Task: estimate the HSE06 hybrid DFT result for Pd at the Al position (PdAl) in alpha-aluminum(III) oxide (charge -2, spin 1/2, about C1 symmetry, nucleus: O with 3 Al at 1.75 to 1.87 Å and 1 Pd at 2.13 Å, 2.13 Å from the atom with the most spin).
Answer: ¹⁷O Fermi contact term -7.57 MHz, axial component of the ¹⁷O hyperfine tensor, (A∥ − A_iso)/2 -3.30 MHz, ¹⁷O quadrupole coupling constant 2.21 MHz, electric field gradient asymmetry parameter 0.80, Voronoi atomic spin population ρ 0.015 electrons and spin-up minus spin-down s occupation in the atom's PAW sphere 0.001 electrons

Task: estimate the PBEsol on HSE06 geometries result for Si at the Hf position neighboring Sc at the Hf position (SiHf–ScHf) in monoclinic hafnium(IV) oxide in P2_1/c (charge 0, spin 1/2, about C1 symmetry, nucleus: O with 1 Si at 1.83 Å and 2 Hf at 2.11 Å, 2.48 Å from the atom with the most spin) (remark: a lower, rearranged state exists).
Answer: ¹⁷O Fermi contact term -2.75 MHz, axial component of the ¹⁷O hyperfine tensor, (A∥ − A_iso)/2 -4.90 MHz, ¹⁷O quadrupole coupling constant -2.54 MHz and Voronoi atomic spin population ρ 0.029 electrons